DFT results

With r2SCAN+rVV10, we obtain for LiBiUS4 [Imma] a calculated energy band gap of 0.73 eV. Calculations on LiIn2PaTe4 [P2/m] with HSE06 yield a calculated energy band gap of 0.45 eV. With HSE06, we obtain for BaPt4P6 [C2/c] a calculated energy band gap of 0.99 eV. Calculations on Ge2ON2 [Cmc2_1] with GW (G₀W₀@r2SCAN) yield a calculated energy band gap of 5.04 eV. With HSE06, we obtain for BiWO2 [R-3m] a calculated energy band gap of 0.00 eV. With HSE06, we obtain for TlNdMgCl6 [P-31c] (remark: 4f levels left out) a calculated energy band gap of 5.05 eV. With HSE06, we obtain for LaCe3O4Se3 [Amm2] a calculated energy band gap of 1.89 eV. With HSE06, we obtain for Li4Ba3P4 [Immm] a calculated energy band gap of 0.98 eV.